Calculated properties

Formula; Case; Method; Remark; Average bond length d_avg of surface O coordinated to 2 metal atoms [angstrom]; avg. Bader charge of surface O (CN = 2) [e]; Average bond length d_avg of surface O coordinated to 3 metal atoms [angstrom]; avg. Bader charge of surface O (CN = 3) [e]
free-standing (112) slab of tetragonal (P42/nmc) ZrO2 with 8 cation layers; indexing cell 3.6 × 3.6 × 5.2 Å, biaxial strain: +1.5%, adsorbates: none; r2SCAN+rVV10; "not checked against measurements; it may have no barrier to the lower form; only metastable"; 1.99; -1.25; 2.16; -1.34
a free-standing (111) film of 3 cation layers cut from non-polar orthorhombic (Pbcn) HfO2; indexed on a 4.9 × 5.7 × 5.2 Å cell, bare; r2SCAN+rVV10; "not checked against measurements; it may have no barrier to the lower form; only metastable"; 1.97; -1.26; 2.12; -1.35